anatase titanium dioxide [I4₁/amd], Agᵢ, μi = μi(pure element) for every species / hybrid DFT (HSE06) (remark: a lower state may be missing; not checked against measurements) / formation energy for EF in the middle of the band gap: 1.75 eV / ground-state defect charge for EF − EV = Eg/2: 2 e / energy of formation for net charge +3 with the electron chemical potential at the VBM: -3.67 eV / energy of formation for net charge +2 with the electron chemical potential at the VBM: -1.93 eV / energy of formation for net charge +1 with the electron chemical potential at the VBM: 0.08 eV
rutile SnO2 [P42/mnm], Zn on Sn's site, with the pure elements as reservoirs / r2SCAN with HSE06 band edges + a polaron self-interaction correction (remark: not checked against measurements) / formation energy for EF in the middle of the band gap: 5.04 eV / ground-state defect charge for EF − EV = Eg/2: -1 e
indium nitride, Feᵢ, μi = μi(pure element) for every species / rev-vdW-DF2 with HSE06 band edges (remark: an unsure finite-size correction; a lower state may be missing; not checked against measurements) / formation energy for EF in the middle of the band gap: 0.95 eV / ground-state defect charge for EF − EV = Eg/2: 2 e
monoclinic hafnium oxide, H(O), Wyckoff position 4e, coordinated by 3 Hf and 1 O at 2.19 Å on average, Δμi = 0 for all elements (elemental references) / r2SCAN with HSE06 band edges (remark: not checked against measurements) / formation energy for EF in the middle of the band gap: 4.07 eV / ground-state defect charge for EF − EV = Eg/2: 1 e